DFT results

Q: What does r2SCAN+rVV10 give for a surface Ru atom (bonded to 9 Ru, and to 2 C of the adsorbate; 1.2 Å below the adsorbate-free surface's top heavy atom) beside intact adsorbed CpH on Ru(0001), with a quarter layer of O in hcp hollows (2×2) (coverage 0.99 per nm²) (remark: a bond of the surface opens)?
A: The smallest bond length d(Ru–Ru) is 2.57 Å, the maximum bond distance r_max(Ru–Ru) is 2.81 Å, the distance from Ru to the nearest C atom of the adsorbate is 2.17 Å and the d_max(Ru–C_ads) is 2.40 Å.